Computed values

Crystal  Case  Theory  Remark  Twice the total spin projection (2S_z) at 0.25 Å
Ar + Rh system (two neutral atoms in free space)  for the lowest-energy unrestricted determinant found  scalar-relativistic PBE0  unlike r2SCAN's  1